ordered Mg₀.₂₅Hg₀.₅Cd₀.₂₅Te in I4̄2m, tetragonal, at 300 K
functional: r²SCAN+rVV10
median mean free path of heat carriers: 11 nm
median vg of heat-carrying phonons: 1.3 km s⁻¹
median relaxation time τ of the heat carriers: 10 ps

Cr₅CsS₈ in C2/m, monoclinic, at 600 K
functional: r2SCAN
median mean free path of heat carriers: 10 nm
median vg of heat-carrying phonons: 2.5 km s⁻¹
median relaxation time τ of the heat carriers: 4.1 ps